1. Zr5TiN6 (zirconium titanium nitride) (space group P63/mcm, No. 193), (21-30) surface: r2SCAN surface formation energy 2.20 J/m²
2. CuScSe2 (copper scandium selenide) (space group C2/m, No. 12), (201) surface: r2SCAN+rVV10 surface formation energy 0.50 J/m²
3. HfCoSi3 (hafnium cobalt silicide) (space group Cmmm, No. 65), (111) surface, non-spin-polarized: r2SCAN surface formation energy 1.84 J/m²
4. Li5NbO5 (lithium niobium oxide) (space group C2/m, No. 12), (110) surface: r2SCAN surface formation energy 0.71 J/m²
5. Ca6ZrO8 (calcium zirconium oxide) (space group Fm-3m, No. 225), (210) surface: r2SCAN surface formation energy 1.31 J/m²
6. TaMnP (space group Pnma), (101) surface: r2SCAN surface formation energy 2.47 J/m²
7. BaNa2SiS4 (space group I-42m, No. 121), (110) surface: r2SCAN surface formation energy 0.42 J/m²
8. NbRh (space group P4/mmm), (101) surface: r2SCAN surface formation energy 2.38 J/m²